Simulation summary

We ran SevenNet-0+D3(BJ) (machine-learned potential) on Cs₆KRbBr₄I₄ in C2/m, #12 (remark: doubtful: it relaxed to a cell whose proportions differ from the given one's by over 8%) and found that its shear modulus (VRH average) is 7.22 GPa, its Young's modulus (Voigt–Reuss–Hill average) is 18.80 GPa, its largest normal-mode wavenumber at the simulation cell's Brillouin-zone center is 110.3 cm⁻¹ and its formation energy referenced to the R-3m phases of Cs₃RbBr₂I₂ and Cs₃KBr₂I₂ is -1.599 meV per atom. When LuIn3Al4O12 in R3 is calculated with SevenNet-l3i5 (machine-learned potential), the shear modulus (VRH average) is 91.41 GPa, the Young's modulus (Voigt–Reuss–Hill average) is 231.2 GPa, the largest normal-mode wavenumber at the simulation cell's Brillouin-zone center is 696.0 cm⁻¹, the formation energy referenced to the R3c phases of LuAlO₃ and InAlO₃ is 3.979 meV per atom, the Poisson's ratio (Voigt–Reuss–Hill average) is 0.264 and the polycrystalline longitudinal sound velocity is 6.640 km/s. When TaNbN in P31m, #157 is calculated with PET-MAD-S 1.6 (machine-learned potential), the shear modulus (VRH average) is 101.3 GPa, the Young's modulus (Voigt–Reuss–Hill average) is 264.9 GPa, the c11 is 349.1 GPa, the c12 is 142.0 GPa, the c13 is 186.9 GPa and the c33 is 331.2 GPa. When Ta2W2CN3 in Fmm2 is calculated with PET-MAD-S 1.6 (machine-learned potential), the shear modulus (VRH average) is 180.2 GPa, the Young's modulus (Voigt–Reuss–Hill average) is 446.0 GPa, the largest normal-mode wavenumber at the simulation cell's Brillouin-zone center is 621.9 cm⁻¹, the formation energy referenced to the Pmm2 phases of TaWN₂ and TaWC₂ is -100.3 meV per atom, the Poisson's ratio (Voigt–Reuss–Hill average) is 0.237 and the polycrystalline longitudinal sound velocity is 5.834 km/s. When InAl3O6 in Cm is calculated with MACE-MPA-0 (machine-learned potential), the shear modulus (VRH average) is 75.01 GPa, the Young's modulus (Voigt–Reuss–Hill average) is 194.8 GPa, the largest normal-mode wavenumber at the simulation cell's Brillouin-zone center is 778.0 cm⁻¹, the Poisson's ratio (Voigt–Reuss–Hill average) is 0.299, the polycrystalline longitudinal sound velocity is 7.663 km/s and the transverse elastic wave velocity in the polycrystal is 4.105 km/s. We ran PET-OMat-S+D3(BJ) (machine-learned potential) on Cd2HgSTe2 in Imm2 and found that its shear modulus (VRH average) is 12.15 GPa, its Young's modulus (Voigt–Reuss–Hill average) is 33.41 GPa, its Poisson's ratio (Voigt–Reuss–Hill average) is 0.375, its polycrystalline longitudinal sound velocity is 3.114 km/s, its transverse elastic wave velocity in the polycrystal is 1.393 km/s and its elastic-constant Debye temperature T_D is 148.2 K. When HfSc₃N₄ in Pm-3m, #221 is calculated with PET-MAD-S 1.6 (machine-learned potential), the shear modulus (VRH average) is 180.7 GPa, the Young's modulus (Voigt–Reuss–Hill average) is 427.0 GPa, the largest normal-mode wavenumber at the simulation cell's Brillouin-zone center is 504.6 cm⁻¹, the formation energy referenced to the Fm-3m phases of HfN and ScN is -59.59 meV per atom, the Poisson's ratio (Voigt–Reuss–Hill average) is 0.181 and the polycrystalline longitudinal sound velocity is 8.281 km/s. When ZnCdHg₂S₃Se in Pmm2, #25 is calculated with PET-MAD-S 1.6 (machine-learned potential), the shear modulus (VRH average) is 17.44 GPa, the Young's modulus (Voigt–Reuss–Hill average) is 47.49 GPa, the largest normal-mode wavenumber at the simulation cell's Brillouin-zone center is 298.2 cm⁻¹, the formation energy referenced to the Pmm2 phases of Cd₂Hg₂S₃Se and Zn₂Hg₂S₃Se is 2.530 meV per atom, the Poisson's ratio (Voigt–Reuss–Hill average) is 0.361 and the polycrystalline longitudinal sound velocity is 3.576 km/s. We ran PET-OMAD-S (machine-learned potential) on LaRu₃SiGe in P6₃/mmc, #194 and found that its shear modulus (VRH average) is 74.65 GPa, its Young's modulus (Voigt–Reuss–Hill average) is 195.4 GPa, its largest normal-mode wavenumber at the simulation cell's Brillouin-zone center is 395.5 cm⁻¹, its Poisson's ratio (Voigt–Reuss–Hill average) is 0.309, its polycrystalline longitudinal sound velocity is 5.488 km/s and its transverse elastic wave velocity in the polycrystal is 2.886 km/s. When Zn₂PBr in R3m, #160 is calculated with PET-OMat-S+D3(BJ) (machine-learned potential), the shear modulus (VRH average) is 13.99 GPa, the Young's modulus (Voigt–Reuss–Hill average) is 37.10 GPa, the c11 is 95.29 GPa, the c12 is 43.87 GPa, the c13 is 10.43 GPa and the c33 is 41.82 GPa. When Zr₄PtPd₃Ge₄ in Pm, #6 is calculated with PET-OMat-S (machine-learned potential), the shear modulus (VRH average) is 71.66 GPa, the Young's modulus (Voigt–Reuss–Hill average) is 185.4 GPa and the largest normal-mode wavenumber at the simulation cell's Brillouin-zone center is 244.0 cm⁻¹. We ran SevenNet-l3i5+D3(BJ) (machine-learned potential) on Mg6CdHgZn4O12 in P1 and found that its shear modulus (VRH average) is 34.30 GPa, its Young's modulus (Voigt–Reuss–Hill average) is 93.75 GPa, its largest normal-mode wavenumber at the simulation cell's Brillouin-zone center is 599.2 cm⁻¹ and its formation energy referenced to the P1 phases of Mg₃CdZn₂O₆ and Mg₃HgZn₂O₆ is 0.320 meV per atom. We ran PET-OMat-S (machine-learned potential) on CoCu₂ in I4/mmm, #139 and found that its shear modulus (VRH average) is 54.82 GPa, its Young's modulus (Voigt–Reuss–Hill average) is 147.6 GPa, its c11 is 275.9 GPa, its c12 is 78.78 GPa, its c13 is 132.9 GPa and its c33 is 201.7 GPa. We ran PBE on Cd₂InGa₃O₈ in R-3m, #166 and found that its shear modulus (VRH average) is 52.34 GPa, its Young's modulus (Voigt–Reuss–Hill average) is 140.1 GPa, its largest normal-mode wavenumber at the simulation cell's Brillouin-zone center is 633.3 cm⁻¹ and its formation energy referenced to the Fd-3m phases of CdIn₂O₄ and CdGa₂O₄ is 11.21 meV per atom. When Cd₃Hg₃Se₂STe₃ in Cm, #8 is calculated with Stillinger-Weber (force field), the shear modulus (VRH average) is 20.03 GPa, the Young's modulus (Voigt–Reuss–Hill average) is 52.80 GPa, the largest normal-mode wavenumber at the simulation cell's Brillouin-zone center is 319.9 cm⁻¹, the formation energy referenced to the R3m phases of CdHgSeTe and CdHgSTe is -0.765 meV per atom, the Poisson's ratio (Voigt–Reuss–Hill average) is 0.318 and the polycrystalline longitudinal sound velocity is 3.295 km/s. We ran PBE+D3(BJ) on H4MgZnO4 in C2/m and found that its shear modulus (VRH average) is 37.46 GPa, its Young's modulus (Voigt–Reuss–Hill average) is 92.06 GPa, its largest normal-mode wavenumber at the simulation cell's Brillouin-zone center is 3707 cm⁻¹, its formation energy referenced to the P-3m1 phases of H₂ZnO₂ and H₂MgO₂ is -1.520 meV per atom and its Poisson's ratio (Voigt–Reuss–Hill average) is 0.229.